First-principles data

With PBE, we obtain for Al2InGaO6 (P-3m1) (-0.8% biaxial strain in the (0001) plane) an energy relative to the unstrained structure of 1.743 meV/atom and a half-trace of the in-plane stress tensor (compression negative) of -3.112 GPa.